* the reaction IrCp(CO)2* → Ir(CO)2* + (Cp)* on Ir(111) precovered with 7.4 O per nm², 1.61 nm² cell: rev-vdW-DF2 (remark: this method missed its lab check on clean surfaces' barriers; the barrier may be far too high, as the path may not begin at the reactant's lowest pose; DFT didn't follow the whole path; it binds differently on the clean surface) change in transition-state energy from the clean surface, with both energies relative to the gas 1.98 eV
* *RhCl(PF3)2 → *Rh(PF3)2 + *Cl on Rh(111) predosed with aluminum to 11.4 atoms nm⁻², slab cell with a surface area of 1.57 nm²: rev-vdW-DF2 (remark: this method missed its lab check on clean surfaces' barriers; the surface itself rearranges; counts from the reactant's rearranged layer; the top may be too high, as its layer is in a higher form than the reactant's; the search may have missed a lower arrangement of the layer; the clean surface's value is doubtful) change in transition-state energy from the clean surface, with both energies relative to the gas -1.18 eV
* CH3OH(ads) → CH3(ads) + OH(ads) on Ru(10-15) at a p-cymene precoverage of 0.6 nm⁻², 1.69 nm² cell, cymene: p-cymene: optB88-vdW//rev-vdW-DF2 (remark: the same calculation in rev-vdW-DF2 missed its lab check on clean surfaces' barriers; the search may have missed a lower arrangement of the layer; the clean surface was searched harder than the layer; the clean surface's cell may differ in width) change in transition-state energy from the clean surface, with both energies relative to the gas 0.35 eV
* reaction Mo(CH2CHCH2)Cp(CO)2* + O* → Mo(cyclo[CCHCHCHCH])(CH2CHCH2)(CO)2* + OH* on Mo(321) precovered with 10.8 O per nm², slab cell with a surface area of 1.67 nm²: optB88-vdW//rev-vdW-DF2 (remark: the same calculation in rev-vdW-DF2 missed its lab check on clean surfaces' barriers; it binds differently on the clean surface; the clean surface's cell may differ in width) change in transition-state energy from the clean surface, with both energies relative to the gas 3.72 eV